Simulation summary

- tetragonal Ba₃V₂O₆ (I4/mmm, #139): OFR2 calculated band gap 0.00 eV
- rhombohedral CoAg (R3̄m, #166), nonmagnetic calculation: HSE06 calculated band gap 0.00 eV
- Co2FeNi6 (C2/m): PBEsol calculated band gap 0.00 eV
- triclinic Li₂InGaSSe₃ (P1, #1): HSE06 calculated band gap 3.03 eV